Sr2Cu2ZrS5 (space group C2/m), electron transport by HSE06 with spin–orbit coupling -> highest power factor over relaxation time (with a coefficient of at least 100 microvolt per K, 300 K) 5.4 ×10¹⁰ W/(m K² s)
CsCuO (space group Cmcm), hole carriers by r2SCAN with spin–orbit coupling (remark: The undoped crystal's own electrons and holes change the coefficient by 10 μV/K or more up to 10¹⁸ per cm³ at 900 K, and the second set's often at heavier doping and lower temperature too. Those values hang on the gap, and on giving electrons and holes the same relaxation time. r2SCAN usually makes a gap too narrow. HSE06 gives these bands a gap of 2.20 eV) -> Seebeck coefficient at 900 K (doping 1e+18 per cm³) 704 μV/K, Seebeck coefficient at 900 K (doping 1e+19 per cm³) 538 μV/K, Seebeck coefficient at 900 K (doping 1e+20 per cm³) 340 μV/K, Seebeck coefficient at 900 K (doping 1e+21 per cm³) 142 μV/K